ZrNb₃V₈ in #156, Hf_V defect (site 2 of 4), 1 in 24
functional: DFT-PBEsol
D(E) averaged from about 0.4 eV below to about 0.4 eV above EF: 1.131 states/eV per atom

Ti₅Ge₃ in #69, neutral V_Ge defect (10-fold site), 32-atom cell
functional: DFT-r2SCAN
D(E) averaged from about 0.4 eV below to about 0.4 eV above EF: 1.047 states/eV per atom